First-principles data

r2SCAN+rVV10 gives C24H24O2S6 (P-1, #2) an E_f of -0.07 eV per atom.
r2SCAN predicts that Ba2BN2Cl (R-3m, #166) has an E_f of -1.68 eV per atom.
r2SCAN+rVV10 gives C16H17N3O4 (P-1) an E_f of -0.14 eV per atom.
r2SCAN+rVV10 predicts that Tl2U2HfTe6 (C2/m, #12) has an E_f of -0.84 eV per atom.
r2SCAN gives SrCaAgGa (Amm2) an E_f of -0.34 eV per atom.
r2SCAN predicts that YPt4Ga2Al (R-3m, #166) has an E_f of -1.00 eV per atom.
r2SCAN gives Zr8FeGa2 (C2/m, #12) an E_f of -0.19 eV per atom.
r2SCAN gives CaScIO6 (P-31c, #163) an E_f of -2.08 eV per atom.
r2SCAN+rVV10 gives Ag5InCl12 (P-1, #2) an E_f of -0.77 eV per atom.
r2SCAN predicts that Cs4Pb3F10 (I4/mmm) has an E_f of -2.71 eV per atom.
r2SCAN gives Ta4Rh3 (P6/mmm) an E_f of -0.41 eV per atom.
r2SCAN predicts that Ti5WC6 (C2/m, #12) has an E_f of -0.87 eV per atom.